According to r2SCAN meta-GGA, MgGaSn (space group P-1) has a reflectance at a wavelength of 450 nm of 67 %, a reflectance at a wavelength of 550 nm of 74 %, a reflectance at a wavelength of 633 nm of 75 % and a reflectance at a wavelength of 650 nm of 75 %.

At the r2SCAN meta-GGA level, CaRh3ZnSi (space group P-6m2, no. 187) shows a calcium electric field gradient (Vzz) of 1.51 ×10²¹ V/m², a quadrupole asymmetry parameter for calcium of 0.00, a Ca quadrupolar coupling magnitude of 1.49 MHz, a highest nuclear quadrupole resonance frequency of calcium of 0.319 MHz, a rhodium electric field gradient (Vzz) of 7.16 ×10²¹ V/m² and a quadrupole asymmetry parameter for rhodium of 0.92.

According to r2SCAN+rVV10, Eu(SH)Br (space group P63mc, no. 186) has an onset of opposite-spin states below the top of the valence band of 3.28 eV and an energy separation between the spin-up and spin-down conduction band minima of 0.44 eV.

According to r2SCAN meta-GGA, SrB2TeO6 (space group R-3, no. 148) has a slope of Eg versus pressure of 5.6 meV/GPa, a calculated dE_g/d ln V of -0.57 eV, a calculated direct-gap volume deformation potential aV of -0.57 eV and a bulk modulus B of 101 GPa.

According to r2SCAN meta-GGA, TiIr4Al3 (space group I4/mmm, no. 139) has a worst-axis resistivity scaling figure of merit ρ0 × λ of 44.9 ×10⁻¹⁶ Ω m².

According to r2SCAN meta-GGA, Ca3Cu3(AsO4)4 (space group C2, no. 5) has a DOS effective mass md* of the conduction band of 6.6 m_e, an effective density of states for electrons at T = 300 K of 4.3e+20 cm^-3, a splitting between the lowest CB and the next like-spin CB of 0.00 eV, a spin splitting between the conduction band edges of 0.03 eV, a hole effective mass of 5.7 m_e and a mdh* of 7.8 m_e.

According to r2SCAN meta-GGA, Mg2ZrNi (space group P4mm, no. 99) has a position of the reflectivity dip of 580 nm and a reflectivity at the dip wavelength of 46 %.

According to r2SCAN meta-GGA, SrAc2HfO6 (space group R3, no. 146) has a DOS effective mass md* of the conduction band of 0.41 m_e, an effective density of states for electrons at T = 300 K of 6.5e+18 cm^-3, a gap to the next-higher conduction band of 1.26 eV, a hole effective mass of 3.5 m_e, a mdh* of 10 m_e and a NV (300 K) of 8.1e+20 cm^-3.